DFT results

Crystal & Case & Functional & Remark & Molecular adsorption energy (negative if bound) [eV] \\
\hline
Ru (0001), bare & tetrakis(dimethylamido)hafnium adsorbed on a full inhibitor layer of pivalic acid (bound by tBuCOOH → C5H9O2* + ½ H2; 3.8 per nm²), 1.57 nm² supercell & r2SCAN+rVV10 & not checked against measurements & -0.68 \\
W (110), bare & (cyclopentadienyl)tris(dimethylamido)hafnium adsorbed on a full inhibitor layer of isopropanol (bound by iPrOH → C3H7O* + ½ H2; 4.0 per nm²), 1.48 nm² supercell & r2SCAN+rVV10 & not checked against measurements & -0.79 \\